Formula & Symmetry & Case & Functional & Remark & Theoretical band gap [eV] \\
\hline
tetragonal Ni5PdPt4 & P4/mmm, tetragonal & - & PBEsol+SOC & - & 0.00 \\
orthorhombic ZnSc3O & Cmcm, orthorhombic & - & HSE06 & - & 0.00 \\
RhC6N6H3 & P-31m & - & PBEsol & - & 5.42 \\
rhombohedral InZnAsTe & R3m, rhombohedral & - & HSE06 & - & 0.96 \\
cubic Cu4RuTa & F-43m, cubic & - & HSE06 & - & 0.00 \\
CdAl2GeO6 & P-3m1 & - & LDA & - & 0.00 \\
monoclinic Cd3N2 (cadmium nitride) & C2/m, monoclinic & at the lattice parameters of Ca3N2 & r2SCAN & - & 0.00 \\
inverse trirutile V2WO6 & - & +0.75% [100] uniaxial strain & PBEsol+DMFT & - & 0.58 \\
Al6C3N2 & R-3m & +0.5% uniaxial strain along [1-100] & HSE06 & - & 0.32 \\
triclinic ZnCu2GeS3Te & P1, triclinic & - & LDA & doubtful: the gap is so narrow that the bands may be crossed or inverted & 0.04 \\
tetragonal Cu2PtSc2 & I4/mmm, tetragonal & -2.4% [110] uniaxial strain & rMS-RPBEl & - & 0.00 \\
Ge3TeSSe4 & P3m1 & - & rev-vdW-DF2 & - & 0.00 \\